1. Ti (P63/mmc): DFT-r2SCAN (remark: not checked against measurements) bulk ballistic conductance per unit area along [11-2-3] at room temperature 0.668 ×10¹⁵ S/m²